1. α-cristobalite SiO2(101) with 4.9 single silanols per nm², band of the O-H stretch of hydrogen-bonded OH bonded to Si (one mode per cell) at the reacting site before the step O-Ru(C5H5)* + HCOOH → O-Ru(O2CH)* + CpH (earlier: RuCp2 binds at O-H and loses Cp as CpH), 1.6 nm² cell: r2SCAN+rVV10 (remark: such values missed their lab check in r2SCAN+rVV10) harmonic wavenumber 3530 cm-1, harmonic wavenumber with D in place of H 2574 cm-1
2. hydroxylated α-Al2O3(0001) with a bridging OH density of 15.3 nm⁻², band of the bend of OH bonded to two Al (the highest in wavenumber of 3 such; 2 modes per cell) at the reacting site after the step Ru(dmbd)(CO)3 → Ru(dmbd)(CO)2* + CO (dmbd = 2,3-dimethylbutadiene), simulation cell of 1.4 nm²: DFT-PBEsol (remark: such values missed their lab check in r2SCAN+rVV10; the product may have lower forms) harmonic wavenumber (intensity-weighted mean) 896 cm-1
3. W(110) (clean), band of the in-plane vibration of H bonded to three W (the lower in wavenumber of 2 such; one mode per cell) at the reacting site after the step EtSH → SEt* + H* (EtSH dissociates at a bond to H), simulation cell of 1.1 nm²: r2SCAN+rVV10 (remark: such values missed their lab check in r2SCAN+rVV10; the product may have lower forms) harmonic wavenumber 756 cm-1, harmonic wavenumber with D in place of H 535 cm-1
4. Mo(110) (clean), band of the in-plane vibration of H bonded to three Mo (mixed with the up-and-down vibration of H bonded to three Mo; the 2nd highest in wavenumber of 3 such; one mode per cell) at the reacting site before the step SiH2* → SiH* + H* (earlier: SiH4 dissociates at its bond to H, then the fragment gives H to the face), simulation cell of 1.1 nm²: r2SCAN+rVV10 (remark: such values missed their lab check in r2SCAN+rVV10) harmonic wavenumber 852 cm-1, harmonic wavenumber with D in place of H 603 cm-1